Relaxed structures from a DFT study of an adatom of Pd on free-standing monolayer 1T-ZrSe2

They can include metastable forms and reference structures, such as a clean host or a free molecule. Learned potentials proposed many of the starting structures, and made any amorphous part.

A slab (PdSe72Zr36, charge +1, net moment 1 μB), relaxed in HSE06:
109
Lattice="22.7534 0 0 -11.3767 19.705 0 0 0 19" pbc="T T F"
Se 5.661 1.084 7.618
Se 9.484 1.085 7.59
Se 13.303 1.083 7.627
Se 3.78 4.373 7.605
Se 7.579 4.372 7.581
Se 11.386 4.373 7.588
Se 15.179 4.373 7.611
Se 1.872 7.645 7.616
Se 17.091 7.643 7.628
Se 5.681 7.66 7.578
Se 9.486 7.663 7.575
Se 13.284 7.66 7.59
Se -3.786 10.94 7.603
Se -0.012 10.942 7.597
Se 3.784 10.954 7.582
Se 7.585 10.957 7.581
Se 11.381 10.958 7.586
Se 15.178 10.951 7.594
Se -5.692 14.242 7.601
Se -1.898 14.232 7.589
Se 1.896 14.245 7.599
Se 9.48 14.246 7.611
Se 5.692 14.264 7.621
Se 13.268 14.262 7.625
Se -3.804 17.512 7.599
Se 0.011 17.514 7.602
Se 1.826 1.059 7.734
Se 17.133 1.055 7.736
Se -0.07 4.338 7.734
Se 19.029 4.339 7.737
Se -1.898 7.637 7.657
Se -7.61 17.529 7.654
Se 3.816 17.529 7.66
Se 7.583 17.595 7.738
Se 11.371 17.593 7.739
Se 20.859 1.094 7.837
Zr 9.483 3.285 9.14
Zr 7.587 6.57 9.136
Zr 11.375 6.57 9.146
Zr 1.895 9.858 9.149
Zr 5.69 9.852 9.132
Zr 9.48 9.851 9.141
Zr 13.274 9.851 9.144
Zr 3.795 0.008 9.225
Zr 15.168 0.006 9.237
Zr 1.929 3.304 9.167
Zr 5.705 3.281 9.167
Zr 13.261 3.28 9.177
Zr 17.038 3.299 9.167
Zr 0.01 6.57 9.228
Zr 3.798 6.584 9.167
Zr 15.168 6.581 9.179
Zr 18.956 6.566 9.237
Zr -1.895 9.848 9.18
Zr -5.683 9.856 9.162
Zr -7.578 13.138 9.159
Zr -3.789 13.138 9.156
Zr -0.001 13.138 9.153
Zr 3.787 13.137 9.151
Zr 7.573 13.125 9.172
Zr 11.387 13.125 9.174
Zr -5.692 16.424 9.179
Zr -1.895 16.419 9.154
Zr 1.901 16.423 9.182
Zr 5.692 16.413 9.237
Zr 9.479 16.383 9.174
Zr 13.268 16.416 9.232
Zr -3.79 19.7 9.154
Zr -0.001 19.699 9.161
Zr 18.978 0.005 9.441
Zr 22.741 0.009 9.44
Zr 20.863 3.269 9.44
Se 7.599 2.19 10.717
Se 11.362 2.191 10.722
Se 5.706 5.482 10.712
Se 9.481 5.475 10.703
Se 13.262 5.481 10.723
Se 0.016 8.785 10.749
Se 3.803 8.772 10.712
Se 7.586 8.756 10.699
Se 11.377 8.757 10.706
Se 15.163 8.77 10.725
Se -5.684 12.044 10.723
Se 1.897 12.041 10.715
Se 5.681 12.025 10.715
Se 9.482 12.024 10.718
Se 13.281 12.031 10.722
Se -1.894 12.052 10.725
Se -3.783 15.322 10.724
Se -0.009 15.32 10.725
Se -5.659 18.607 10.75
Se -1.896 18.608 10.721
Se 3.834 2.212 10.757
Se 15.134 2.213 10.764
Se 1.941 5.501 10.756
Se 17.03 5.492 10.765
Se -3.797 8.783 10.757
Se -7.564 15.305 10.753
Se 3.775 15.3 10.754
Se 7.584 15.275 10.763
Se 11.379 15.284 10.765
Se 1.871 18.604 10.757
Se 0.191 2.299 10.949
Se 18.783 2.293 10.939
Se -1.887 5.533 10.856
Se 9.48 18.396 10.949
Se -9.422 18.581 10.853
Se 5.642 18.578 10.86
Pd 20.869 1.094 11.425

A slab (PdSe72Zr36), relaxed in HSE06:
109
Lattice="22.7534 0 0 -11.3767 19.705 0 0 0 19" pbc="T T F"
Se 5.681 1.096 7.437
Se 9.477 1.099 7.399
Se 13.274 1.098 7.396
Se 17.072 1.095 7.429
Se 0.002 4.363 7.446
Se 3.794 4.373 7.435
Se 7.576 4.374 7.415
Se 11.375 4.381 7.402
Se 15.175 4.375 7.407
Se 18.962 4.373 7.427
Se -1.892 7.655 7.395
Se 1.896 7.655 7.399
Se 5.692 7.66 7.402
Se 9.481 7.663 7.406
Se 13.27 7.664 7.402
Se 17.062 7.661 7.396
Se -3.795 10.946 7.381
Se 0.002 10.944 7.377
Se 3.797 10.945 7.385
Se 7.591 10.948 7.404
Se 15.163 10.95 7.402
Se 11.377 10.958 7.418
Se -5.696 14.237 7.4
Se -1.899 14.233 7.377
Se 1.901 14.232 7.377
Se 5.697 14.235 7.401
Se 9.487 14.235 7.44
Se 13.267 14.237 7.44
Se -3.801 17.518 7.4
Se 0 17.518 7.381
Se 3.801 17.517 7.397
Se 7.6 17.522 7.449
Se 1.885 1.087 7.5
Se 20.87 1.087 7.496
Se -7.599 17.524 7.453
Se 11.378 17.53 7.501
Zr 11.377 0 8.949
Zr -5.687 9.85 8.95
Zr -1.897 9.855 8.941
Zr 1.899 9.855 8.944
Zr -3.789 13.134 8.944
Zr 0.001 13.136 8.933
Zr 3.791 13.134 8.946
Zr -1.893 16.419 8.942
Zr 1.894 16.419 8.942
Zr 3.815 0.002 9.025
Zr 18.939 0.002 9.018
Zr -1.905 3.299 9.014
Zr 1.905 3.299 9.017
Zr 5.697 3.288 9.001
Zr 9.484 3.285 8.966
Zr 13.27 3.286 8.962
Zr 17.057 3.289 8.991
Zr -3.792 6.571 8.962
Zr 0.001 6.58 8.976
Zr 3.792 6.572 8.97
Zr 7.587 6.57 8.968
Zr 11.377 6.569 8.967
Zr 15.167 6.571 8.961
Zr 5.689 9.85 8.955
Zr 9.481 9.851 8.97
Zr 13.274 9.851 8.967
Zr -7.578 13.132 8.974
Zr 7.579 13.132 8.975
Zr 11.378 13.13 9.006
Zr -9.471 16.404 9.024
Zr -5.68 16.414 8.977
Zr 5.68 16.414 8.975
Zr 9.471 16.403 9.021
Zr -3.784 19.702 8.97
Zr 3.785 19.703 8.965
Zr -0.001 0 9.062
Se 7.601 2.187 10.54
Se 11.379 2.184 10.521
Se 15.155 2.188 10.533
Se -1.907 5.518 10.546
Se 5.693 5.487 10.541
Se 9.484 5.474 10.529
Se 13.273 5.474 10.525
Se 17.061 5.486 10.533
Se -3.789 8.772 10.513
Se 0 8.778 10.516
Se 3.79 8.773 10.519
Se 7.581 8.759 10.527
Se 11.378 8.755 10.53
Se 15.175 8.758 10.522
Se -5.672 12.035 10.517
Se -1.89 12.044 10.502
Se 1.891 12.045 10.504
Se 5.674 12.036 10.52
Se 9.472 12.03 10.544
Se 13.284 12.03 10.543
Se -3.773 15.315 10.517
Se 0.001 15.32 10.502
Se 3.775 15.317 10.517
Se -1.883 18.6 10.516
Se 1.885 18.601 10.514
Se 5.645 18.597 10.548
Se 3.805 2.199 10.574
Se 18.946 2.199 10.567
Se -0.002 2.349 10.634
Se 1.906 5.518 10.55
Se -7.55 15.297 10.554
Se 7.55 15.297 10.553
Se 11.376 15.312 10.578
Se -9.355 18.539 10.638
Se 9.348 18.536 10.635
Se -5.645 18.596 10.553
Pd -0.009 0.015 11.623

A slab (PdSe72Zr36, charge -1, net moment 1 μB), relaxed in HSE06:
109
Lattice="22.7534 0 0 -11.3767 19.705 0 0 0 19" pbc="T T F"
Se 9.481 1.071 7.636
Se 3.769 4.366 7.648
Se 7.576 4.362 7.6
Se 11.387 4.362 7.6
Se 15.194 4.366 7.648
Se 5.67 7.663 7.6
Se 9.482 7.663 7.568
Se 13.293 7.663 7.6
Se 3.771 10.96 7.636
Se 7.576 10.964 7.599
Se 11.387 10.964 7.599
Se 15.192 10.96 7.637
Se 9.481 14.259 7.647
Se 5.659 1.07 7.667
Se 13.304 1.07 7.668
Se -1.896 7.643 7.726
Se 1.86 7.65 7.668
Se 17.103 7.65 7.669
Se -3.779 10.945 7.674
Se -0.012 10.946 7.674
Se -5.683 14.244 7.673
Se -1.895 14.232 7.67
Se 1.892 14.244 7.673
Se 5.682 14.27 7.666
Se 13.281 14.27 7.666
Se -7.601 17.526 7.723
Se -3.8 17.506 7.673
Se 0.009 17.507 7.673
Se 3.811 17.527 7.724
Se 1.832 1.056 7.792
Se 17.13 1.056 7.792
Se -0.065 4.343 7.792
Se 19.028 4.344 7.793
Se 7.583 17.592 7.791
Se 11.379 17.592 7.791
Se 20.858 1.095 7.887
Zr 7.584 6.568 9.136
Zr 11.378 6.568 9.137
Zr 9.481 9.855 9.136
Zr 7.583 0.003 9.217
Zr 11.38 0.004 9.219
Zr 1.908 3.291 9.24
Zr 5.69 3.283 9.199
Zr 9.481 3.287 9.159
Zr 13.272 3.284 9.199
Zr 17.057 3.289 9.239
Zr 3.792 6.569 9.199
Zr 15.17 6.57 9.2
Zr 1.898 9.849 9.219
Zr 17.064 9.849 9.22
Zr 5.691 9.851 9.158
Zr 13.272 9.852 9.159
Zr -7.587 13.138 9.218
Zr -3.793 13.135 9.233
Zr 0.002 13.136 9.234
Zr 3.797 13.138 9.218
Zr 7.583 13.137 9.198
Zr 11.379 13.136 9.199
Zr -1.895 16.424 9.233
Zr 9.481 16.407 9.238
Zr 3.789 0.008 9.293
Zr 15.173 0.011 9.296
Zr 0.005 6.561 9.295
Zr 18.955 6.561 9.298
Zr -1.895 9.846 9.254
Zr -5.692 16.424 9.255
Zr 1.903 16.425 9.253
Zr 5.698 16.423 9.293
Zr 13.265 16.421 9.291
Zr 18.978 0.009 9.497
Zr 22.741 0.008 9.497
Zr 20.859 3.268 9.497
Se 5.714 5.489 10.742
Se 9.481 5.484 10.705
Se 13.249 5.488 10.743
Se 7.594 8.753 10.705
Se 11.368 8.753 10.705
Se 9.481 12.013 10.742
Se 3.845 2.216 10.81
Se 7.604 2.206 10.753
Se 11.358 2.206 10.753
Se 15.118 2.216 10.811
Se 1.946 5.506 10.811
Se 17.017 5.505 10.812
Se -3.805 8.785 10.818
Se 0.015 8.784 10.817
Se 3.817 8.767 10.753
Se 15.145 8.767 10.754
Se -5.694 12.039 10.788
Se 1.903 12.039 10.787
Se 5.694 12.018 10.752
Se 13.269 12.018 10.753
Se -1.895 12.05 10.801
Se -7.569 15.302 10.816
Se -3.784 15.323 10.801
Se -0.006 15.323 10.8
Se 3.778 15.302 10.816
Se 7.582 15.269 10.809
Se 11.381 15.269 10.809
Se -5.659 18.61 10.816
Se -1.896 18.618 10.787
Se 1.867 18.609 10.817
Se -1.895 5.536 10.931
Se -9.425 18.579 10.928
Se 5.635 18.579 10.929
Se 0.198 2.303 11.01
Se 18.765 2.303 11.01
Se 9.481 18.383 11.008
Pd 20.86 1.095 11.432

A slab (PdSe72Zr36, charge +2), relaxed in rev-vdW-DF2:
109
Lattice="22.6628 0 0 -11.3314 19.6266 0 0 0 19" pbc="T T F"
Se 5.643 7.632 7.549
Se 9.443 7.634 7.532
Se 5.629 1.069 7.619
Se 9.442 1.071 7.581
Se 13.252 1.073 7.629
Se 7.541 4.348 7.553
Se 11.345 4.347 7.561
Se 3.755 4.352 7.594
Se 15.123 4.353 7.609
Se 1.85 7.617 7.614
Se 13.237 7.632 7.562
Se 17.025 7.616 7.626
Se -3.768 10.903 7.612
Se -0.018 10.903 7.607
Se 3.754 10.919 7.574
Se 7.546 10.926 7.551
Se 11.338 10.924 7.557
Se 15.124 10.916 7.584
Se -5.666 14.191 7.613
Se -1.893 14.177 7.606
Se 1.881 14.196 7.609
Se 5.662 14.221 7.621
Se 9.44 14.201 7.601
Se 13.218 14.216 7.624
Se -3.79 17.436 7.611
Se 0.01 17.439 7.614
Se 1.809 1.049 7.746
Se -0.079 4.319 7.744
Se -1.897 7.609 7.666
Se -7.581 17.459 7.67
Se 3.799 17.464 7.675
Se 17.068 1.052 7.757
Se 18.953 4.321 7.751
Se 7.553 17.536 7.757
Se 11.327 17.531 7.752
Se 20.767 1.091 7.852
Zr 9.438 3.272 9.133
Zr 7.557 6.545 9.116
Zr 11.326 6.547 9.124
Zr 5.663 9.813 9.125
Zr 9.438 9.814 9.118
Zr 13.214 9.813 9.138
Zr 1.916 3.29 9.191
Zr 5.674 3.271 9.173
Zr 13.199 3.271 9.191
Zr 16.96 3.293 9.202
Zr 3.78 6.559 9.173
Zr 15.103 6.559 9.188
Zr -5.669 9.823 9.181
Zr -1.893 9.811 9.216
Zr 1.881 9.823 9.172
Zr -7.551 13.088 9.181
Zr -3.777 13.088 9.195
Zr -0.003 13.089 9.19
Zr 3.772 13.087 9.172
Zr 7.542 13.075 9.178
Zr 11.341 13.073 9.182
Zr 9.438 16.316 9.202
Zr -5.675 16.359 9.22
Zr -1.894 16.358 9.194
Zr 1.889 16.359 9.222
Zr -3.776 19.624 9.176
Zr -0.002 19.622 9.182
Zr 3.781 0.007 9.264
Zr 15.103 0.012 9.275
Zr 0.01 6.546 9.255
Zr 18.874 6.549 9.268
Zr 13.21 16.35 9.27
Zr 5.666 16.353 9.272
Zr 18.9 0.012 9.487
Zr 22.649 0.009 9.476
Zr 20.769 3.264 9.475
Se 7.569 2.193 10.747
Se 5.684 5.468 10.732
Se 9.435 5.462 10.71
Se 13.19 5.47 10.746
Se 3.792 8.738 10.743
Se 7.554 8.722 10.705
Se 11.32 8.722 10.712
Se 5.658 11.973 10.745
Se 9.437 11.966 10.737
Se 3.824 2.214 10.803
Se 11.304 2.192 10.755
Se 15.057 2.212 10.817
Se 1.932 5.486 10.801
Se 16.947 5.486 10.814
Se 15.089 8.74 10.756
Se -3.792 8.755 10.809
Se 0.013 8.752 10.802
Se -5.672 11.994 10.775
Se -1.89 12.005 10.785
Se 1.889 11.992 10.767
Se 13.218 11.975 10.753
Se -7.539 15.24 10.81
Se 3.757 15.236 10.808
Se 7.551 15.207 10.811
Se 11.33 15.208 10.812
Se -3.771 15.263 10.787
Se -0.011 15.26 10.786
Se -5.637 18.54 10.807
Se -1.894 18.543 10.772
Se 1.851 18.537 10.813
Se -1.889 5.517 10.91
Se -9.393 18.509 10.913
Se 5.61 18.508 10.92
Se 0.201 2.302 11.008
Se 18.683 2.309 11.018
Se 9.442 18.306 11.016
Pd 20.77 1.094 11.468

A slab (PdSe72Zr36, charge +1, net moment 1 μB), relaxed in rev-vdW-DF2:
109
Lattice="22.6628 0 0 -11.3314 19.6266 0 0 0 19" pbc="T T F"
Se 5.674 1.101 7.447
Se 9.443 1.098 7.431
Se 13.218 1.098 7.43
Se 16.988 1.101 7.445
Se 0 4.351 7.444
Se 3.79 4.362 7.445
Se 7.55 4.357 7.444
Se 11.331 4.363 7.438
Se 15.112 4.358 7.443
Se 18.873 4.363 7.444
Se -1.892 7.626 7.413
Se 1.891 7.626 7.413
Se 5.673 7.628 7.426
Se 9.446 7.629 7.435
Se 13.217 7.629 7.435
Se 16.989 7.629 7.426
Se -3.785 10.9 7.404
Se 0 10.901 7.395
Se 3.784 10.9 7.403
Se 7.56 10.898 7.424
Se 11.331 10.908 7.438
Se 15.102 10.898 7.425
Se -5.673 14.175 7.413
Se -1.892 14.177 7.396
Se 1.891 14.177 7.395
Se 5.672 14.175 7.411
Se 9.448 14.163 7.44
Se 13.215 14.163 7.441
Se -7.564 17.453 7.445
Se -3.781 17.454 7.416
Se -0.001 17.456 7.407
Se 3.78 17.453 7.414
Se 7.564 17.453 7.443
Se 1.886 1.088 7.477
Se 20.778 1.089 7.475
Se 11.332 17.451 7.474
Zr 0 0 9.003
Zr 3.813 0.002 9.027
Zr 11.332 0.001 9.007
Zr 18.85 0.001 9.024
Zr -1.905 3.298 9.025
Zr 1.905 3.297 9.026
Zr 9.447 3.275 9.024
Zr 13.216 3.275 9.023
Zr 3.779 6.55 9.01
Zr 7.557 6.544 9.019
Zr 11.331 6.544 9.025
Zr 15.105 6.544 9.019
Zr -3.779 6.55 9.01
Zr 0 6.56 9.003
Zr -1.89 9.817 8.982
Zr 1.89 9.817 8.982
Zr 5.666 9.811 9.001
Zr 9.442 9.809 9.016
Zr 13.22 9.809 9.017
Zr 16.996 9.811 9.002
Zr -7.547 13.075 9.01
Zr -3.773 13.079 8.984
Zr 0 13.083 8.971
Zr 3.773 13.078 8.982
Zr 7.547 13.077 9.008
Zr 11.331 13.07 9.044
Zr -5.649 16.344 9.003
Zr 5.649 16.344 9
Zr 9.428 16.325 9.021
Zr 13.235 16.324 9.023
Zr -1.883 16.352 8.984
Zr 1.883 16.352 8.982
Zr -3.765 19.624 9.016
Zr 3.765 19.624 9.014
Zr 5.677 3.278 9.052
Zr 16.986 3.278 9.051
Se 3.774 2.18 10.614
Se 7.564 2.174 10.612
Se 11.332 2.174 10.602
Se 15.099 2.173 10.61
Se 18.889 2.179 10.612
Se -1.892 5.485 10.6
Se 1.892 5.486 10.601
Se 5.664 5.465 10.609
Se 9.442 5.453 10.607
Se 13.221 5.452 10.607
Se 16.998 5.465 10.609
Se -3.77 8.737 10.583
Se 0 8.739 10.575
Se 3.77 8.738 10.583
Se 7.548 8.727 10.597
Se 11.331 8.724 10.603
Se 15.114 8.727 10.597
Se -5.65 11.993 10.584
Se -1.883 11.997 10.566
Se 1.883 11.997 10.565
Se 5.65 11.994 10.582
Se 9.432 11.988 10.605
Se 13.23 11.988 10.606
Se -7.528 15.245 10.6
Se 7.527 15.245 10.597
Se -3.765 15.257 10.577
Se 0 15.258 10.566
Se 3.765 15.257 10.574
Se 11.331 15.267 10.61
Se -5.638 18.52 10.603
Se -1.88 18.521 10.588
Se 1.881 18.521 10.587
Se 5.637 18.52 10.6
Se 0 2.335 10.67
Se -9.311 18.457 10.67
Se 9.31 18.457 10.668
Pd -11.332 19.624 11.605

A slab (PdSe72Zr36), relaxed in rev-vdW-DF2:
109
Lattice="22.6628 0 0 -11.3314 19.6266 0 0 0 19" pbc="T T F"
Se 9.444 7.632 7.542
Se 5.635 1.065 7.637
Se 9.445 1.063 7.597
Se 13.253 1.064 7.639
Se 7.544 4.346 7.564
Se 11.345 4.346 7.565
Se 3.761 4.352 7.609
Se 15.127 4.351 7.611
Se 1.851 7.618 7.638
Se 5.648 7.629 7.564
Se 13.24 7.629 7.565
Se 17.037 7.617 7.639
Se -3.763 10.902 7.634
Se -0.012 10.903 7.634
Se 3.754 10.917 7.597
Se 7.548 10.921 7.564
Se 11.339 10.921 7.564
Se 15.134 10.917 7.597
Se -5.659 14.186 7.633
Se -1.888 14.175 7.632
Se 1.884 14.187 7.634
Se 5.66 14.215 7.638
Se 9.443 14.195 7.608
Se 13.227 14.215 7.636
Se -3.783 17.435 7.633
Se 0.009 17.435 7.634
Se -1.888 7.61 7.69
Se -7.572 17.457 7.686
Se 3.798 17.457 7.69
Se 1.821 1.044 7.758
Se 17.066 1.044 7.761
Se -0.075 4.325 7.759
Se 18.961 4.326 7.761
Se 7.548 17.53 7.759
Se 11.339 17.529 7.757
Se 20.774 1.091 7.866
Zr 9.444 3.272 9.139
Zr 7.557 6.543 9.126
Zr 11.331 6.543 9.126
Zr 5.667 9.812 9.139
Zr 9.444 9.811 9.126
Zr 13.22 9.812 9.138
Zr 1.911 3.284 9.199
Zr 5.677 3.267 9.186
Zr 13.211 3.268 9.188
Zr 16.977 3.283 9.203
Zr 3.78 6.552 9.187
Zr 15.109 6.552 9.188
Zr -5.663 9.816 9.199
Zr -1.888 9.808 9.234
Zr 1.888 9.817 9.199
Zr -7.549 13.084 9.197
Zr -3.774 13.086 9.217
Zr -0.001 13.085 9.217
Zr 3.774 13.085 9.198
Zr 7.546 13.077 9.187
Zr 11.341 13.077 9.186
Zr 9.443 16.328 9.198
Zr -5.671 16.359 9.232
Zr -1.888 16.353 9.217
Zr 1.894 16.359 9.234
Zr -3.774 19.623 9.197
Zr -0.001 19.624 9.199
Zr 3.781 0.01 9.281
Zr 15.106 0.009 9.284
Zr 0.011 6.542 9.283
Zr 18.877 6.54 9.285
Zr 5.672 16.348 9.283
Zr 13.214 16.347 9.28
Zr 18.901 0.007 9.491
Zr 22.65 0.007 9.489
Zr 20.775 3.256 9.49
Se 5.692 5.466 10.742
Se 9.444 5.459 10.713
Se 13.196 5.466 10.743
Se 7.562 8.719 10.713
Se 11.326 8.719 10.713
Se 9.444 11.965 10.742
Se 3.83 2.212 10.811
Se 7.576 2.195 10.755
Se 11.311 2.195 10.756
Se 15.057 2.212 10.814
Se 1.943 5.48 10.812
Se 16.944 5.482 10.814
Se 3.802 8.734 10.755
Se 15.086 8.734 10.756
Se -3.79 8.753 10.823
Se 0.016 8.752 10.822
Se -5.67 11.992 10.789
Se -1.888 12.002 10.803
Se 1.895 11.991 10.789
Se 5.669 11.968 10.755
Se 13.219 11.968 10.754
Se -7.536 15.239 10.82
Se 3.76 15.238 10.822
Se 7.558 15.204 10.812
Se 11.331 15.204 10.81
Se -3.77 15.261 10.803
Se -0.006 15.261 10.804
Se -5.633 18.534 10.82
Se -1.888 18.542 10.789
Se 1.857 18.534 10.823
Se -1.887 5.515 10.928
Se -9.387 18.504 10.925
Se 5.612 18.504 10.928
Se 0.209 2.3 11.011
Se 18.679 2.301 11.014
Se 9.445 18.296 11.011
Pd 20.775 1.09 11.458
